Computed values

compound & space group & case & theory & result \\
\hline
Zn2STe & P3m1 & - & CHGNet 0.3.0 (machine-learned potential) & lowest zone-centre optic mode frequency (negative when imaginary) 29.83 cm-1 \\
Ti3In & P4/mmm & - & DFT-PBEsol & lowest zone-centre optic mode frequency (negative when imaginary) 146.7 cm-1 \\
tungstenite (tungsten disulfide) & P63/mmc, No. 194 & +1.12% shear strain between [11-20] and [0001] & rev-vdW-DF2 & lowest zone-centre optic mode frequency (negative when imaginary) 22.44 cm-1 \\
strontium palladium hydride Sr2PdH4 & I4/mmm, No. 139 & on the lattice of Ca2PdH4 & hybrid DFT (HSE06) & lowest zone-centre optic mode frequency (negative when imaginary) 115.0 cm-1 \\
SrTe (strontium telluride) & P63/mmc, No. 194 & at 1.5 GPa & DFT (r2SCAN) & lowest zone-centre optic mode frequency (negative when imaginary) 85.19 cm-1 \\
Sr2Ca2SbBiO & I4mm, No. 107 & - & DFT-PBEsol & lowest zone-centre optic mode frequency (negative when imaginary) 63.17 cm-1 \\
gold copper gallium oxide AuCuGa2O4 & P-6m2, No. 187 & - & DFT (r2SCAN) & lowest zone-centre optic mode frequency (negative when imaginary) 50.37 cm-1; lattice thermal conductivity (κ_xx + κ_yy + κ_zz)/3 at 300 K 20.08 W/(m K); κ_lat ⊥ c at 300 K 19.06 W/(m K); lattice thermal conductivity in the c direction at 300 K 22.12 W/(m K); isotopically pure lattice thermal conductivity κ_pure at 300 K, averaged over x, y and z 20.34 W/(m K) \\
CO2 (carbon dioxide) & P42/mnm, No. 136 & at 6 GPa & HSE06+D3 & lowest zone-centre optic mode frequency (negative when imaginary) 148.8 cm-1 \\
Al2B2AsBi3 & C2, No. 5 & on the lattice of Ga2B2AsBi3 & DFT-PBEsol & lowest zone-centre optic mode frequency (negative when imaginary) 54.26 cm-1 \\
iron germanide Fe3Ge & Fm-3m, No. 225 & +3% biaxial strain in the (110) plane, other dimensions held & DFT (r2SCAN) & lowest zone-centre optic mode frequency (negative when imaginary) 157.1 cm-1 \\
Hf2TiS5Se & Cm, No. 8 & +1.5% uniaxial strain along [100] & r2SCAN+D3(BJ) & lowest zone-centre optic mode frequency (negative when imaginary) 20.48 cm-1 \\
Ba4SrAu2S7O & Cm, No. 8 & -1.5% biaxial strain in the (100) plane & DFT-PBEsol & lowest zone-centre optic mode frequency (negative when imaginary) 28.68 cm-1 \\